First-principles data

Within r2SCAN, Y2PtSn4 (space group Amm2) is found to have a dNN(Pt–Sn) of 2.57 Å, a nearest-neighbour spacing d(Sn–Sn) of 2.85 Å, a dNN(Y–Sn) of 3.18 Å and a dNN(Y–Pt) of 3.29 Å.
Within r2SCAN+rVV10, rhombohedral ordered TlMg0.5Cd0.5Br3 (space group R-3, #148) is found to have a dNN(Mg–Br) of 2.65 Å, a dNN(Cd–Br) of 2.75 Å and a dNN(Tl–Br) of 3.28 Å.
triclinic CuAl2O4 (space group P1, #1) was studied in r2SCAN+U, where its dNN(Al–O) equals 1.77 Å and its dNN(Cu–O) equals 1.85 Å.
Within r2SCAN, monoclinic LiBS2O8 (space group Pc, #7) is found to have a dNN(S–O) of 1.43 Å, a dNN(B–O) of 1.46 Å and a dNN(Li–O) of 1.91 Å.
cubic MnRuRhSn (space group F-43m, #216) was studied in r2SCAN, where its dNN(Mn–Rh) equals 2.70 Å, its dNN(Mn–Ru) equals 2.70 Å and its dNN(Ru–Sn) equals 2.70 Å.
Within r2SCAN, orthorhombic Ni4Pt3Zn (space group Pmma, #51) is found to have a dNN(Ni–Pt) of 2.54 Å and a dNN(Ni–Zn) of 2.61 Å.
tetragonal ScPd7Si2 (space group I4/mmm, #139) was studied in r2SCAN, where its dNN(Pd–Si) equals 2.41 Å and its dNN(Sc–Pd) equals 2.80 Å.
rhombohedral PbBi2Po2S2 (space group R-3m, #166) was studied in r2SCAN+rVV10, where its dNN(Pb–S) equals 2.98 Å, its dNN(Bi–S) equals 3.02 Å and its dNN(Bi–Po) equals 3.10 Å.